DFT results

According to r²SCAN, ThVN₃ (space group Ima2, No. 46) has a formation energy of -1.49 eV/atom.